Compound, Space group, System, Functional, Remark, Result
Hf–O bond-breaking step in the wet etching of HfO2 (modeled by the Hf(OH)3-OHf(OH)3 cluster) by CH3COOH(aq), -, "with 3 extra explicit water molecules and 1 M etchant, route where the new group first attaches to the metal", ωB97M-V/SMD//B3LYP-D4, "this method missed its lab check; the metal has fewer neighbors than in many solids, so may react far more easily than its film; the metal may hold too few waters; ωB97M-V's barriers on metals are below measured ones; forms with a further bridge, which can be much lower, were left out", "gas-phase electronic term ΔE‡_gas of the Gibbs energy of activation at 25 °C 55.6 kJ/mol; continuum solvation contribution to the Gibbs energy of activation at 25 °C -10.9 kJ/mol; zero-point vibrational energy (ZPVE) contribution to the Gibbs energy of activation at 25 °C 1.8 kJ/mol; ΔH‡_thermal (25 °C, excl. ZPE) -5.9 kJ/mol; −TΔS contribution to ΔG‡ at 25 °C 14.3 kJ/mol"
free-standing (001)-cut slab of Pbca TiO2 (brookite) containing 6 layers of metal atoms, -, "hkl in the 9.2 × 5.4 × 5.1 Å cell setting, 1 H2O/50 Å² adsorbed on each face", one-shot HSE06 on r2SCAN+rVV10 orbitals and geometries, not checked against measurements; sensitive to the arrangement of H, "change in ionization potential relative to the bare film (from the bulk VBM, averaged over both surfaces) 0.10 eV"
gas-phase reaction [GaH3]2 → 2 GaH3, -, -, a collision-limit estimate on ωB97M-V//PBE0-D3(BJ), not checked against measurements, common logarithm of an upper bound on the high-pressure-limit rate constant in s⁻¹ at 200 °C 6.0; common logarithm of an upper bound on the high-pressure-limit rate constant in s⁻¹ at 300 °C 7.8; common logarithm of an upper bound on the high-pressure-limit rate constant in s⁻¹ at 400 °C 9.1
an isolated pair of neutral He and Re atoms, -, "lowest electronic state found, relative to the separate atoms", scalar-relativistic Hartree-Fock, "not checked against measurements; lacks spin-orbit coupling, which matters here", pair interaction energy at an interatomic distance of 1.2 Å 10.38 eV; pair interaction energy at an interatomic distance of 1.3 Å 7.454 eV; pair interaction energy at an interatomic distance of 1.4 Å 5.313 eV; pair interaction energy at an interatomic distance of 1.5 Å 3.883 eV; pair interaction energy at an interatomic distance of 1.6 Å 2.929 eV; pair interaction energy at an interatomic distance of 1.8 Å 1.798 eV
Pd(OH)3(H2O)3⁺ (aq), -, "octahedral structure, 2S + 1 = 1", B3LYP-D4/C-PCM with no outer waters, -, harmonic wavenumber of the highest-frequency mode 3768 cm⁻¹
reaction HF + SiF3(N(SiH3)2) → SiF4 + SiH3(NHSiH3) in aqueous solution, -, "undissociated species, c = 1 mol/L, pure H2O as implicit solvent only", r2SCAN-D4/SMD//B3LYP-D4, checked against only a few measurements; the continuum hydrates HF too weakly, change in Gibbs energy on reaction at 25 °C -57.0 kJ/mol
(CH3)3CN ligand loss from Ta((CH3)3CN)(NH3)* to give Ta(NH3)* and (CH3)3CN* on the N-terminated ε-TaN(10-11) surface, -, -, optB88-vdW//rev-vdW-DF2, this method puts whole depositions too far uphill, "reaction energy E_rxn, non-interacting separate adsorbates -0.03 eV"
the Si vacancy on Si-terminated CrB-type LuSi(110), -, "ideal cut, lowest-energy termination", RPBE, not checked against measurements; uses lower magnetic states in which it wasn't relaxed, "effective formation energy, measured from the perfectly stoichiometric bulk crystal at 300 °C 0.36 eV"
freestanding (111)-oriented monoclinic ZrO2 (P21/c) thin film with a thickness of 5 cation layers, -, "NH3 adsorbed on both faces, 3 per 49 Å² on each", r2SCAN+rVV10, not checked against measurements, "average Bader charge per cation in cation layer 1 from each surface, both sides averaged 2.64 e; average Bader charge per cation in cation layer 2 from each surface, both sides averaged 2.67 e; average Bader charge per cation in cation layer 3 from each surface, both sides averaged 2.67 e"
indium gallium zinc oxide (InGaZnO4), P2/m, "tungsten dopant on a gallium site, cation-ordered cell, minimum-energy defect configuration for every charge state", DFT (r2SCAN), the supercell may bias an open shell's anisotropy; not checked against measurements, "slope of defect formation energy vs. (001) biaxial tensile strain, charge state +1, Fermi level at VBM 24 meV/%; dE_f/dε (uniaxial stress ∥ [100], tensile ε > 0, q = +1, EF = E_VBM) 7 meV/%"
bare α-Al2O3(0001), -, "O atom (in CHO2; bonded to C, and to Al of the surface) of reacted HCOOH (split into CHO2 (on Al) and H (on O)), coverage 0.73 per nm²", HSE06 ΔSCF on r2SCAN+rVV10 geometries, other products may be lower, "O 1s BE (vs. E_vac of the adsorbate-free surface, one-point calibration to experiment) 537.22 eV; ΔBE(O 1s) vs. the substrate peak 1.99 eV"
Ga2O3 with an amorphous structure, -, "Ga atom (neighbours O at 1.85, 1.87, 1.89, 1.97 and 2.12 Å; nearest metal Ga at 3.00 Å; 4.21 Å from the defect) at an O vacancy holding one H (charge 0; as H on metal; the missing O was bonded to 2 Ga; nearest metals Ga at 1.2 Å, Ga at 2.2 Å, Ga at 3.2 Å, Ga at 3.5 Å and Ga at 3.5 Å)", DFT (r2SCAN), not checked against measurements; a learned potential made the glass; this method's Ga and In couplings were 30 to 70% too small in two measured radicals; the isotropic part lacks core polarization; this form is never the stable one in HSE06, A_iso(⁶⁹Ga) 24.0 MHz; smallest-magnitude ⁶⁹Ga A-tensor principal value 22.7 MHz; ⁶⁹Ga HFC tensor principal value of intermediate magnitude 23.2 MHz; principal ⁶⁹Ga hyperfine coupling constant of largest magnitude 26.2 MHz
otherwise H-terminated Ge(110), -, "band of the antisymmetric Ge-H stretch of GeH3 bonded to Ge (2 modes per cell) at the reacting site after the step GeH4(g) → GeH3* + H* (at two bonded surface atoms (bare Ge and bare Ge)), supercell cross-section 1.4 nm²", DFT-PBEsol, the product may have lower forms, mean harmonic wavenumber weighted by IR intensity 2073 cm⁻¹
"amorphous Si3N4 film surface with NH2 and NH site densities of 4.3 and 4.3 nm⁻², respectively", -, "reaction Ru(tmm)(CO)3 → Ru(tmm)(CO)2* + CO (Ru(tmm)(CO)3 = tricarbonyl(trimethylenemethane)ruthenium) at a full inhibitor layer of butanal (bound by butanal → C4H8O*; 0.9 per nm²), simulation cell cross-section 1.16 nm²", r2SCAN+rVV10, an unconfirmed saddle; one patch of a glass that a learned potential made; the slab has a lower form, d(Ru–N) of the reacting pair at the TS 2.97 Å; d(Ru–C) of the reacting pair at the TS 2.64 Å
aqueous Si-N acid hydrolysis of Si(OH)3-NHSiH3 (SiN cluster model) with H3O⁺, -, "with 3 extra explicit water molecules and 1 M etchant, via an associative route", LC-ωPBE-D3(BJ)/SMD//B3LYP-D4, "this method missed its lab check; in ωB97M-V/SMD it lies below a neighboring minimum, so is no barrier from that side", "relative free energy of the second transition structure (H transfer) at 25 °C, with the sum of the isolated reactants set to zero 26.1 kJ/mol"
single Cu adatom on 0.25 ML O/Cu(100), -, -, RPBE, not checked against measurements; the added element's arrangement is assumed, adatom migration barrier for hopping in the most favorable direction 0.669 eV
O at the Cu(111)/N-terminated wurtzite AlN(000-1) coincidence interface, -, "1 solute per 0.72 nm², 13:9 surface unit cell match, twist angle 13.9°, AlN strain -2.2% and -2.2%", DFT-PBEsol, "not checked against measurements; an idealized interface, with no sites tried inside the AlN; a lower, rearranged form isn't counted", "solute binding energy at the most stable site relative to an interstitial site in bulk Cu, negative if bound -1.06 eV"
tetragonal (P42/nmc) HfO2 with Si on 6.25% of the cation sites, -, "clamped to the polar phase's (111) plane at 0% biaxial strain, in its own lowest orientation, one quasi-random Hf30Si2O64 cell", DFT (LDA), "not checked against measurements; the tetragonal cell is distorted, and is tetragonal only on average", average high-frequency dielectric constant ε∞ 5.05
electron-impact dissociative attachment of AlFBr gas forming AlBr and F⁻, -, -, r2SCAN-D4//ωB97X-D3(BJ), not checked against measurements, thermodynamic energy threshold E_thr at 0 K 1.63 eV
gas-phase reaction Al(iBu)Cl2 → AlCl2 + iBu, -, -, a collision-limit estimate on ωB97M-V//PBE0-D3(BJ), not checked against measurements, common logarithm of an upper bound on the high-pressure-limit rate constant in s⁻¹ at 200 °C -18.4; common logarithm of an upper bound on the high-pressure-limit rate constant in s⁻¹ at 300 °C -11.8; common logarithm of an upper bound on the high-pressure-limit rate constant in s⁻¹ at 400 °C -7.1
AlSb, F-43m, "In on Al's site, neutral, 1e20 defects/cm³", r2SCAN + T-matrix and Boltzmann transport, this method missed its lab check, average rate of phonon scattering by defects at 0.5 THz 0.045 ns⁻¹; average rate of phonon scattering by defects at 1 THz 1.8 ns⁻¹; average rate of phonon scattering by defects at 1.5 THz 88 ns⁻¹; average rate of phonon scattering by defects at 2 THz 46 ns⁻¹; average rate of phonon scattering by defects at 3 THz 27 ns⁻¹
"stepped Si(001)-(2×1) with nonrebonded SB steps, H-terminated except at the reaction site", -, "reaction SiH3* + H* → SiH2* + H2(g) (elimination from an adsorbed fragment; the group's H leaves with the other site's H) at two neighbouring atoms of a step's edge (Si-SiH3 and Si-H), periodic surface cell, 4.73 nm²", transition-state theory on RPBE//r2SCAN+rVV10, not checked against measurements, "decadic logarithm of the kinetic constant for passing over the barrier, k in s⁻¹, at 400 °C -5.3; decadic logarithm of the kinetic constant for passing over the barrier, k in s⁻¹, at 600 °C -1.1; decadic logarithm of the kinetic constant for passing over the barrier, k in s⁻¹, at 800 °C 1.6; decadic logarithm of the kinetic constant for passing over the barrier, k in s⁻¹, at 1000 °C 3.5"
"aqueous cleavage of the Si-O bond of SiH-O at a corner of the cage Si4O6, whose other corners bear H (a cluster model of hydrogen silsesquioxane) by HF with H3O⁺", -, "with 3 extra water molecules treated explicitly, 1 mol L⁻¹ preassembled etchant, via an associative pathway", PBE0-D3(BJ)/SMD//B3LYP-D4, this method missed its lab check, "Gibbs energy change ΔG for forming the prereaction complex from the separated reactants at 25 °C 31.5 kJ/mol; ΔG_TS1 referenced to the separate reactants (Si–F bond making and H transfer, T = 25 °C) 45.4 kJ/mol; ΔGIM relative to the sum of the isolated reactants (adduct intermediate, T = 25 °C) 42.2 kJ/mol; ΔG of the product complex vs. separated reactants (25 °C) -54.9 kJ/mol"
Te(SH)⁻ + Cl dissociation channel of electron attachment to an isolated TeCl(SH) molecule, -, -, CCSD(T)//ωB97X-D3(BJ), not checked against measurements, thermodynamic energy threshold E_thr at 0 K 0.52 eV